Simulation summary

[DFT (LDA)] PtPdGe2 (space group Pmn21): formation energy = -0.53 eV atom⁻¹
[DFT-PBE] Nb3Sb (space group P42/mmc), neutral interstitial C atom (C_i), biaxial ε∥ = -2.4% on (001), 32 atoms/cell: near-Fermi-level density of states (DOS, window half-width ≈ 0.4 eV) = 0.488 states/eV per atom
[SevenNet-0 (machine-learned potential)] Zr2LaKO6 (space group P4/mmm): atomic volume = 14.6 A^3/atom
[DFT-PBE] Zr2AsP3S12 (space group Pm): average bond length from P to its 4 closest atoms = 2.113 Å, average bond length from As to its 4 closest atoms = 2.253 Å
[DFT-r2SCAN] (10-10) Sn3CuAu2 surface (space group P-3m1), 11.1 Å thick film: E_vac − EF = 4.46 eV
[rev-vdW-DF2] cubic SrTiO3 (space group Pm-3m), Ta substituting for Ti, 1 in 7 (remark: doubtful): total spin magnetic moment of the cell = 0.309 Bohr magnetons, maximum local spin moment = 0.046 Bohr magnetons
[DFT (LDA)] Al3Cu2Ir (space group Cmmm), neutral Ir-site vacancy (VIr), 24 atoms per supercell: near-Fermi-level density of states (DOS, window half-width ≈ 0.4 eV) = 0.242 states/eV per atom
[DFT-PBE] (100) NiCo2Si6 surface (space group Immm), 5.7 Å thick film: surface energy γ = 1.63 J m-2
[optB88-vdW] (110) sodium tetrasulfide surface (space group I-42d), 3.4 Å thick film: VBM depth below vacuum = 5.14 eV
[DFT-PBEsol] YSc3InN5 (space group R3m), neutral H interstitial, 30-atom cell, from the pure elements: E_form = 0.64 eV
[DFT-PBE] (010) Al2GaAs2Sb surface (space group Cm), 4.2 Å thick film: surface energy γ = 0.47 J m-2
[SevenNet-l3i5 (machine-learned potential)] Ba3HfTi2O9 (space group P-3m1): bulk modulus = 159 GPa
[DFT-PBE] (001) molybdenum ditelluride surface (space group Pa-3), 10.1 Å thick film (remark: doubtful: the cells may differ in a second way, such as a distortion that only some of them made, so their differences needn't come from the stated change): average nearest-neighbor distance ⟨dNN⟩ = 2.711 Å, vertical distance between the film's topmost and bottommost nuclei = 7.817 Å, minimum nearest-neighbour distance = 2.651 Å
[DFT-PBEsol] (10-10) L11 CuNi surface, 4.3 Å thick film: average nearest-neighbor distance ⟨dNN⟩ = 2.367 Å, vertical distance between the film's topmost and bottommost nuclei = 3.305 Å, minimum nearest-neighbour distance = 2.338 Å
[DFT (LDA)] TaHfS2Te2 (space group P2/m), free-standing 2D crystal, number of layers: 1 (remark: doubtful: it includes the strain energy of another functional's geometry): formation energy = -0.91 eV atom⁻¹
[DFT-PBE] sodium lutetium sulfide (space group R-3m), K replacing Na (KNa), substituted fraction x = 1/7: substitutional energy = 0.12 eV